Q: What does DFT (r2SCAN) give for Hf<sub>3</sub>Si<sub>2</sub>N<sub>6</sub> (0001) (#164)?
A: The E<sub>vac</sub> − E<sub>F</sub> is 4.83 eV.

Q: What does DFT (r2SCAN) give for PdSrAs (10-12) (#194)?
A: The E<sub>vac</sub> − E<sub>F</sub> is 3.80 eV.

Q: What does DFT (r2SCAN) give for AlGa<sub>2</sub>Cu<sub>2</sub> (0001) (#164)?
A: The E<sub>vac</sub> − E<sub>F</sub> is 4.89 eV.

Q: What does DFT (r2SCAN) give for SmCaSi<sub>2</sub> (001) (#59)?
A: The E<sub>vac</sub> − E<sub>F</sub> is 2.05 eV.